Simulation summary

When MgYRh2SnSi [C2/m] is calculated with HSE, the calculated energy gap is 0.00 eV. We ran HSE on TaRuCo2 [I4/mmm, tetragonal] and found that its calculated energy gap is 0.00 eV.